DFT results

Calculations on interstitial C near the SiO2/4H-SiC interfaces on both polar faces (6.1 Å into the 4H-SiC from interface 2, the C face, (000-1), of 4H-SiC against SiO2, bonded to 1 C + 2 Si at charge +2, bonded to 4 Si at charge -2) with HSE06 hybrid DFT (remark: one site in one model; a lower state of another sort isn't counted; the defect moves or rebonds away from this site; this method missed its lab check; includes rebonding) yield a vertical level above valence band of 4H-SiC (charge 0 to -1) of 3.10 eV, a relaxation energy after the vertical transition (charge 0 to -1) of 0.50 eV and a mass-weighted displacement ΔQ between the charge states (0/-1) of 9.7 amu^½ Å. Calculations on interstitial H near the interface of Al2O3 on 4H-SiC(0001) (4.9 Å into the amorphous Al2O3 from interface 1, the Si face, (0001), of 4H-SiC against Al2O3, bonded to 1 O at charge +1, bonded to 2 Al at charge -1) with HSE06 hybrid DFT (remark: one site in one model; a metastable level; its depth differs with its charge; this method missed its lab check; includes rebonding) yield a vertical level above valence band of 4H-SiC (charge 0 to -1) of 2.92 eV, a relaxation energy after the vertical transition (charge 0 to -1) of 2.73 eV and a mass-weighted displacement ΔQ between the charge states (0/-1) of 9.4 amu^½ Å.